Formula  Space group  Case  Method  Result
Os  P63/mmc, hexagonal  vacancy-mediated migration of niobium, Os-site substitutional–vacancy pair, vacancy also on the Os site  r2SCAN meta-GGA  Bader charge of Nb (in the lowest state) 1.44 e; magnetic moment of Nb (in the lowest state) 0 μB; relaxation volume (in the lowest state) -0.8 Å³; shortest Nb-Os distance (in the lowest state) 2.67 Å
RuSi  Pm-3m, cubic  interstitial niobium (Nb_i) diffusion  r2SCAN meta-GGA  Bader charge of Nb (at the transition state) 0.79 e; magnetic moment of Nb (at the transition state) 0 μB; relaxation volume (at the transition state) 34.4 Å³; shortest Nb-Ru distance (at the transition state) 2.22 Å; shortest Nb-Si distance (at the transition state) 2.30 Å
TiB2  P6/mmm, hexagonal  vacancy-mediated migration of niobium, Ti-site substitutional–vacancy pair, vacancy also on the Ti site  r2SCAN meta-GGA  Bader charge of Nb (at the transition state) 1.32 e; magnetic moment of Nb (at the transition state) 0 μB; relaxation volume (at the transition state) 6.2 Å³; shortest Nb-B distance (at the transition state) 2.14 Å; shortest Nb-Ti distance (at the transition state) 2.68 Å
one Nb atom on free-standing monolayer 1H-MoS2 with O substituting both S atoms of one column  -  at its adsorption site  r²SCAN+rVV10  Bader charge of Nb 1.37 e; Hirshfeld moment of Nb 1.30 μB; net spin moment 1 μB; shortest Nb-O distance 1.85 Å; shortest Nb-S distance 2.45 Å; shortest Nb-Mo distance 2.59 Å
RhSi  Pnma, orthorhombic  interstitial niobium (Nb_i) diffusion, cell setting with b < a < c  r2SCAN meta-GGA  Bader charge of Nb (at the transition state) 1.00 e; magnetic moment of Nb (at the transition state) 0 μB; relaxation volume (at the transition state) 26.9 Å³; shortest Nb-Si distance (at the transition state) 2.35 Å; shortest Nb-Rh distance (at the transition state) 2.42 Å